Simulation summary

With r2SCAN+rVV10, we obtain for MoW3O12 in No. 47 ((010)-plane biaxial strain: +0.8%) (remark: doubtful) a hole effective mass (harmonic mean over directions) of 1.719 m_e.